Calculated properties

formula & symmetry & method & result \\
\hline
SrZr2N3 (0001) surface & No. 194 & r2SCAN & E_vac − EF 3.23 eV \\
C2H6ON2 & No. 14 & HSE06 & calculated band-gap energy 6.65 eV \\